{"formula": "La2YLuO6", "sg": "P3m1", "case": "(11-20) surface, 7.6 Å film", "xc": "DFT-PBE", "mean nearest-neighbour distance [angstrom]": 2.211, "extent of the slab's atomic coordinates along the surface normal [angstrom]": 6.043, "shortest interatomic distance [angstrom]": 2.122}
{"formula": "L12 Pt3Zn", "case": "(111)-oriented surface, 6.7 Å slab", "xc": "DFT-PBEsol", "mean nearest-neighbour distance [angstrom]": 2.707, "extent of the slab's atomic coordinates along the surface normal [angstrom]": 4.590, "shortest interatomic distance [angstrom]": 2.696}
{"formula": "Ti2CrN3", "sg": "Immm", "case": "(001)-oriented surface, 17.5 Å slab", "xc": "DFT-PBEsol", "mean nearest-neighbour distance [angstrom]": 2.035, "extent of the slab's atomic coordinates along the surface normal [angstrom]": 16.08, "shortest interatomic distance [angstrom]": 1.965}
{"formula": "HgZnSSe", "sg": "P3m1", "case": "(11-20)-oriented surface, 4.0 Å slab", "xc": "DFT-PBEsol", "mean nearest-neighbour distance [angstrom]": 2.337, "extent of the slab's atomic coordinates along the surface normal [angstrom]": 2.807, "shortest interatomic distance [angstrom]": 2.243}
{"formula": "WSeTe", "sg": "R3m", "case": "2D sheet, 2 ML", "xc": "PBE+D3(BJ)", "mean nearest-neighbour distance [angstrom]": 2.605, "thickness t measured between outermost atomic centres [angstrom]": 10.20, "average interlayer spacing [angstrom]": 6.684}
{"formula": "BaPbSn2F8", "sg": "C2/m", "case": "2D sheet, 2 ML", "xc": "rev-vdW-DF2", "mean nearest-neighbour distance [angstrom]": 2.278, "thickness t measured between outermost atomic centres [angstrom]": 13.19, "average interlayer spacing [angstrom]": 6.941}
{"formula": "Sb2Te3", "sg": "Pnma", "case": "2D sheet, 2 ML", "xc": "PBE+D3(BJ)", "mean nearest-neighbour distance [angstrom]": 2.895, "thickness t measured between outermost atomic centres [angstrom]": 12.82, "average interlayer spacing [angstrom]": 6.810}
{"formula": "Bi2Sb2Se3Te3", "sg": "Cm", "case": "2D sheet, 1-layer-thick film", "xc": "PBE+D3(BJ)", "mean nearest-neighbour distance [angstrom]": 2.928, "thickness t measured between outermost atomic centres [angstrom]": 7.374, "a [angstrom]": 4.177, "b-axis lattice constant [angstrom]": 7.237}
{"formula": "Hf2ZrSe3Te3", "sg": "Cm", "case": "sheet, 1 layer", "xc": "PBE+D3(BJ)", "mean nearest-neighbour distance [angstrom]": 2.739, "thickness t measured between outermost atomic centres [angstrom]": 3.708, "a [angstrom]": 3.782, "b-axis lattice constant [angstrom]": 19.95}
{"formula": "Ca4Bi2O", "sg": "I4/mmm", "case": "(100) surface, 9.4 Å film", "xc": "DFT-r2SCAN", "mean nearest-neighbour distance [angstrom]": 2.699, "extent of the slab's atomic coordinates along the surface normal [angstrom]": 7.769, "shortest interatomic distance [angstrom]": 2.338}
{"formula": "ordered Sc0.8Al0.2N", "sg": "C2/m", "case": "(100)-oriented surface, 9.1 Å slab", "xc": "DFT-PBE", "mean nearest-neighbour distance [angstrom]": 2.048, "extent of the slab's atomic coordinates along the surface normal [angstrom]": 7.749, "shortest interatomic distance [angstrom]": 1.881}
{"formula": "Ta3CN2", "sg": "Amm2", "case": "(010)-oriented surface, 18.5 Å slab", "xc": "DFT-PBE", "mean nearest-neighbour distance [angstrom]": 2.078, "extent of the slab's atomic coordinates along the surface normal [angstrom]": 17.51, "shortest interatomic distance [angstrom]": 1.982}